Computed values

We ran PET-OMat-S (machine-learned potential) on a (110)-oriented tetragonal AgCuAl3 surface (space group I4mm) (11.9 Å thin film) and found that its surface energy γ is 1.0 J/m2.
When a (0001)-oriented ilmenite-type zinc tin trioxide surface (9.4 Å thin film) is calculated with MACE-MPA-0 (machine-learned potential), the surface energy γ is 0.5 J/m2.
We ran PET-MAD-S 1.6 (machine-learned potential) on a (0001)-oriented rhombohedral trimagnesium dibismuthide surface (space group R-3c) (17.2 Å thin film) and found that its surface energy γ is 0.4 J/m2.
When a (110)-oriented tetragonal Hf5Zn3 surface (space group P4/mmm) (4.5 Å thin film) is calculated with hybrid DFT (HSE06) (remark: doubtful: it includes the strain energy of another functional's geometry), the surface energy γ is 2.0 J/m2.
We ran DFT-LDA on the (111) surface of Sc2Ni6B (space group Fm-3m) (17.3 Å film) (remark: doubtful: it includes the strain energy of another functional's geometry) and found that its surface energy γ is 2.0 J/m2.
When a (001)-oriented orthorhombic NbPtGe surface (space group Pnma) (3.7 Å thin film) is calculated with DFT (PBEsol), the surface energy γ is 1.9 J/m2.
When a (111)-oriented cubic Mg2Rh6C surface (space group Fm-3m) (9.0 Å thin film) is calculated with r2SCAN+D3(BJ), the surface energy γ is 2.4 J/m2.
When a (101)-oriented tetragonal Hf4MoGe3 surface (space group I4/mcm) (9.3 Å thin film) is calculated with HSEsol (remark: doubtful: it includes the strain energy of another functional's geometry), the surface energy γ is 2.1 J/m2.
We ran PET-OMat-S (machine-learned potential) on a (001)-oriented monoclinic Ir2PtGe4 surface (space group C2/m) (16.9 Å thin film) and found that its surface energy γ is 1.2 J/m2.
We ran PET-OMat-S (machine-learned potential) on the (100) surface of CrFe3Ir4 (space group I4/mmm) (3.7 Å film) and found that its surface energy γ is 2.8 J/m2.
When the (100) surface of In2AlNAs2 (space group I-4m2) (4.0 Å film) is calculated with DFT (PBEsol), the surface energy γ is 0.6 J/m2.
We ran DFT (PBEsol) on a (101)-oriented tetragonal Zr5AlPb2 surface (space group I4/mcm) (7.4 Å thin film) and found that its surface energy γ is 1.7 J/m2.